Computed values

4H-silicon carbide in No. 186, magnesium substituting for silicon complexed with chlorine substituting for carbon (Mg(Si)–Cl(C)), 4H polytype, charge 0, spin 1/2, on the hexagonal site of C and the quasi-cubic site of Si, about C1 symmetry, nucleus: Cl with 3 Si at 2.21 to 2.47 Å and 1 Mg at 2.32 Å, part of the defect, 2.47 Å from the atom with the most spin by PBEsol on HSE06 geometries (remark: the sign means little, as η is near 1) => C_Q(³⁵Cl) 17.8 MHz